Simulation summary

| Compound | System | Method | Remark | Shortest C_ads–Ru_surf bond distance [Å] |
|---|---|---|---|---|
| CF2 adsorbed on Ru(0001) bearing a monolayer H overlayer in fcc hollows | molecular adsorbate, areal density 0.99 nm⁻² | vdW-DF2 | at best metastable, as a reacted form is lower in r2SCAN+rVV10; a bond of the surface opens | 2.10 |